First-principles data

* Ba$_2$TlSbO$_6$ in #225, mobile electrons: HSE06+SOC thermoelectric power (TEP) at 600 K with doping of 1e+18 per cubic centimetre -342 μV K⁻¹, thermoelectric power (TEP) at 600 K with doping of 1e+19 per cubic centimetre -160 μV K⁻¹, thermoelectric power (TEP) at 600 K with doping of 1e+20 per cubic centimetre -48 μV K⁻¹
* kuksite (Pb$_3$Zn$_3$TeO$_{14}$P$_2$), holes: r2SCAN+SOC (remark: The holes are so heavy that they may hop rather than move in bands, which the calculation assumes) thermoelectric power (TEP) at 600 K with doping of 1e+18 per cubic centimetre 799 μV K⁻¹, thermoelectric power (TEP) at 600 K with doping of 1e+19 per cubic centimetre 600 μV K⁻¹, thermoelectric power (TEP) at 600 K with doping of 1e+20 per cubic centimetre 402 μV K⁻¹, thermoelectric power (TEP) at 600 K with doping of 1e+21 per cubic centimetre 205 μV K⁻¹
* magnesium cadmium telluride MgCd$_2$Te$_3$ in #9, holes: r2SCAN+SOC thermoelectric power (TEP) at 600 K with doping of 1e+18 per cubic centimetre 594 μV K⁻¹, thermoelectric power (TEP) at 600 K with doping of 1e+19 per cubic centimetre 396 μV K⁻¹, thermoelectric power (TEP) at 600 K with doping of 1e+20 per cubic centimetre 208 μV K⁻¹, thermoelectric power (TEP) at 600 K with doping of 1e+21 per cubic centimetre 70 μV K⁻¹
* AlAgTeS in #9, holes: HSE06+SOC thermoelectric power (TEP) at 600 K with doping of 1e+18 per cubic centimetre 690 μV K⁻¹, thermoelectric power (TEP) at 600 K with doping of 1e+19 per cubic centimetre 493 μV K⁻¹, thermoelectric power (TEP) at 600 K with doping of 1e+20 per cubic centimetre 305 μV K⁻¹, thermoelectric power (TEP) at 600 K with doping of 1e+21 per cubic centimetre 142 μV K⁻¹
* La2SiO4Se in Pbcm, holes: HSE06+SOC thermoelectric power (TEP) at 600 K with doping of 1e+18 per cubic centimetre 707 μV K⁻¹, thermoelectric power (TEP) at 600 K with doping of 1e+19 per cubic centimetre 508 μV K⁻¹, thermoelectric power (TEP) at 600 K with doping of 1e+20 per cubic centimetre 310 μV K⁻¹, thermoelectric power (TEP) at 600 K with doping of 1e+21 per cubic centimetre 114 μV K⁻¹
* BaSi$_2$P$_2$ in #105, mobile electrons: HSE06+SOC thermoelectric power (TEP) at 600 K with doping of 1e+18 per cubic centimetre -651 μV K⁻¹, thermoelectric power (TEP) at 600 K with doping of 1e+19 per cubic centimetre -453 μV K⁻¹, thermoelectric power (TEP) at 600 K with doping of 1e+20 per cubic centimetre -260 μV K⁻¹, thermoelectric power (TEP) at 600 K with doping of 1e+21 per cubic centimetre -86 μV K⁻¹
* InSbSe4 in P2/m, holes: r2SCAN+SOC (remark: The undoped crystal's own electrons and holes change the coefficient by 10 μV/K or more up to 10²⁰ per cm³ at 300 K, up to 10²¹ at 600 K and up to 10²¹ at 900 K, and the second set's often at heavier doping and lower temperature too. Those values, of which some even have their sign reversed, hang on the overlap, and on giving electrons and holes the same relaxation time. r2SCAN can close a real gap. HSE06 gives these bands a gap of 0.11 eV) thermoelectric power (TEP) at 600 K with doping of 1e+18 per cubic centimetre 6 μV K⁻¹, thermoelectric power (TEP) at 600 K with doping of 1e+19 per cubic centimetre 7 μV K⁻¹, thermoelectric power (TEP) at 600 K with doping of 1e+20 per cubic centimetre 21 μV K⁻¹, thermoelectric power (TEP) at 600 K with doping of 1e+21 per cubic centimetre 73 μV K⁻¹
* AgAsO$_3$ in #148, mobile electrons: HSE06+SOC thermoelectric power (TEP) at 600 K with doping of 1e+18 per cubic centimetre -428 μV K⁻¹, thermoelectric power (TEP) at 600 K with doping of 1e+19 per cubic centimetre -236 μV K⁻¹, thermoelectric power (TEP) at 600 K with doping of 1e+20 per cubic centimetre -82 μV K⁻¹
* LaB3O6 in C2/c, holes: r2SCAN+SOC thermoelectric power (TEP) at 600 K with doping of 1e+18 per cubic centimetre 784 μV K⁻¹, thermoelectric power (TEP) at 600 K with doping of 1e+19 per cubic centimetre 586 μV K⁻¹, thermoelectric power (TEP) at 600 K with doping of 1e+20 per cubic centimetre 387 μV K⁻¹, thermoelectric power (TEP) at 600 K with doping of 1e+21 per cubic centimetre 189 μV K⁻¹
* C$_6$H$_{12}$O$_{14}$P$_2$Zn in #2, holes: HSE06+SOC (remark: The holes are so heavy that they may hop rather than move in bands, which the calculation assumes) thermoelectric power (TEP) at 600 K with doping of 1e+18 per cubic centimetre 779 μV K⁻¹, thermoelectric power (TEP) at 600 K with doping of 1e+19 per cubic centimetre 580 μV K⁻¹, thermoelectric power (TEP) at 600 K with doping of 1e+20 per cubic centimetre 382 μV K⁻¹, thermoelectric power (TEP) at 600 K with doping of 1e+21 per cubic centimetre 183 μV K⁻¹
* CaSn2F6 in P-1, holes: r2SCAN+SOC thermoelectric power (TEP) at 600 K with doping of 1e+18 per cubic centimetre 723 μV K⁻¹, thermoelectric power (TEP) at 600 K with doping of 1e+19 per cubic centimetre 525 μV K⁻¹, thermoelectric power (TEP) at 600 K with doping of 1e+20 per cubic centimetre 327 μV K⁻¹, thermoelectric power (TEP) at 600 K with doping of 1e+21 per cubic centimetre 131 μV K⁻¹
* ZrP2Se6 in R3, holes: r2SCAN+SOC thermoelectric power (TEP) at 600 K with doping of 1e+18 per cubic centimetre 726 μV K⁻¹, thermoelectric power (TEP) at 600 K with doping of 1e+19 per cubic centimetre 528 μV K⁻¹, thermoelectric power (TEP) at 600 K with doping of 1e+20 per cubic centimetre 330 μV K⁻¹, thermoelectric power (TEP) at 600 K with doping of 1e+21 per cubic centimetre 135 μV K⁻¹
* niobium sulfide Nb$_2$S$_9$ in #2, holes: HSE06+SOC thermoelectric power (TEP) at 600 K with doping of 1e+18 per cubic centimetre 686 μV K⁻¹, thermoelectric power (TEP) at 600 K with doping of 1e+19 per cubic centimetre 488 μV K⁻¹, thermoelectric power (TEP) at 600 K with doping of 1e+20 per cubic centimetre 289 μV K⁻¹, thermoelectric power (TEP) at 600 K with doping of 1e+21 per cubic centimetre 86 μV K⁻¹
* orthorhombic As, mobile electrons: HSE06+SOC thermoelectric power (TEP) at 600 K with doping of 1e+18 per cubic centimetre -232 μV K⁻¹, thermoelectric power (TEP) at 600 K with doping of 1e+19 per cubic centimetre -252 μV K⁻¹, thermoelectric power (TEP) at 600 K with doping of 1e+20 per cubic centimetre -128 μV K⁻¹, thermoelectric power (TEP) at 600 K with doping of 1e+21 per cubic centimetre -68 μV K⁻¹
* indium sulfide InS in #139, mobile electrons: HSE06+SOC thermoelectric power (TEP) at 600 K with doping of 1e+18 per cubic centimetre -540 μV K⁻¹, thermoelectric power (TEP) at 600 K with doping of 1e+19 per cubic centimetre -365 μV K⁻¹, thermoelectric power (TEP) at 600 K with doping of 1e+20 per cubic centimetre -181 μV K⁻¹, thermoelectric power (TEP) at 600 K with doping of 1e+21 per cubic centimetre -52 μV K⁻¹
* TiLa$_4$O$_4$Se$_4$ in #12, mobile electrons: HSE06+SOC thermoelectric power (TEP) at 600 K with doping of 1e+18 per cubic centimetre -645 μV K⁻¹, thermoelectric power (TEP) at 600 K with doping of 1e+19 per cubic centimetre -446 μV K⁻¹, thermoelectric power (TEP) at 600 K with doping of 1e+20 per cubic centimetre -245 μV K⁻¹, thermoelectric power (TEP) at 600 K with doping of 1e+21 per cubic centimetre -28 μV K⁻¹
* lead titanium oxide Pb$_2$TiO$_4$ in #62, mobile electrons: r2SCAN+SOC thermoelectric power (TEP) at 600 K with doping of 1e+18 per cubic centimetre -661 μV K⁻¹, thermoelectric power (TEP) at 600 K with doping of 1e+19 per cubic centimetre -463 μV K⁻¹, thermoelectric power (TEP) at 600 K with doping of 1e+20 per cubic centimetre -270 μV K⁻¹, thermoelectric power (TEP) at 600 K with doping of 1e+21 per cubic centimetre -104 μV K⁻¹
* Cs$_3$BAs$_2$ in #15, mobile electrons: HSE06+SOC thermoelectric power (TEP) at 600 K with doping of 1e+18 per cubic centimetre -613 μV K⁻¹, thermoelectric power (TEP) at 600 K with doping of 1e+19 per cubic centimetre -416 μV K⁻¹, thermoelectric power (TEP) at 600 K with doping of 1e+20 per cubic centimetre -227 μV K⁻¹, thermoelectric power (TEP) at 600 K with doping of 1e+21 per cubic centimetre -69 μV K⁻¹
* La2CoAlO6 in R-3, electrons: HSE06+SOC thermoelectric power (TEP) at 600 K with doping of 1e+18 per cubic centimetre -702 μV K⁻¹, thermoelectric power (TEP) at 600 K with doping of 1e+19 per cubic centimetre -504 μV K⁻¹, thermoelectric power (TEP) at 600 K with doping of 1e+20 per cubic centimetre -308 μV K⁻¹, thermoelectric power (TEP) at 600 K with doping of 1e+21 per cubic centimetre -131 μV K⁻¹
* Sn(NH2)2F2 in C2/m, electrons: HSE06+SOC thermoelectric power (TEP) at 600 K with doping of 1e+18 per cubic centimetre -475 μV K⁻¹, thermoelectric power (TEP) at 600 K with doping of 1e+19 per cubic centimetre -280 μV K⁻¹, thermoelectric power (TEP) at 600 K with doping of 1e+20 per cubic centimetre -111 μV K⁻¹
* barium lutetium tantalum oxide Ba$_2$LuTaO$_6$ in #225, holes: r2SCAN+SOC thermoelectric power (TEP) at 600 K with doping of 1e+18 per cubic centimetre 797 μV K⁻¹, thermoelectric power (TEP) at 600 K with doping of 1e+19 per cubic centimetre 599 μV K⁻¹, thermoelectric power (TEP) at 600 K with doping of 1e+20 per cubic centimetre 402 μV K⁻¹, thermoelectric power (TEP) at 600 K with doping of 1e+21 per cubic centimetre 211 μV K⁻¹
* yttrium niobium oxide Y$_3$NbO$_7$ in #2, holes: HSE06+SOC thermoelectric power (TEP) at 600 K with doping of 1e+18 per cubic centimetre 782 μV K⁻¹, thermoelectric power (TEP) at 600 K with doping of 1e+19 per cubic centimetre 584 μV K⁻¹, thermoelectric power (TEP) at 600 K with doping of 1e+20 per cubic centimetre 386 μV K⁻¹, thermoelectric power (TEP) at 600 K with doping of 1e+21 per cubic centimetre 195 μV K⁻¹
* calcium indium niobium oxide CaInNbO$_5$ in #15, mobile electrons: r2SCAN+SOC thermoelectric power (TEP) at 600 K with doping of 1e+18 per cubic centimetre -538 μV K⁻¹, thermoelectric power (TEP) at 600 K with doping of 1e+19 per cubic centimetre -343 μV K⁻¹, thermoelectric power (TEP) at 600 K with doping of 1e+20 per cubic centimetre -169 μV K⁻¹, thermoelectric power (TEP) at 600 K with doping of 1e+21 per cubic centimetre -95 μV K⁻¹
* Ga$_2$Ge$_2$O$_7$ in #14, holes: r2SCAN+SOC thermoelectric power (TEP) at 600 K with doping of 1e+18 per cubic centimetre 838 μV K⁻¹, thermoelectric power (TEP) at 600 K with doping of 1e+19 per cubic centimetre 640 μV K⁻¹, thermoelectric power (TEP) at 600 K with doping of 1e+20 per cubic centimetre 442 μV K⁻¹, thermoelectric power (TEP) at 600 K with doping of 1e+21 per cubic centimetre 243 μV K⁻¹